Calculated properties

Compound	Space group	Method	Largest spin moment on one atom [μB]
LaMn$_4$O$_{12}$Y$_3$	P-42m	DFT (r2SCAN)	3.770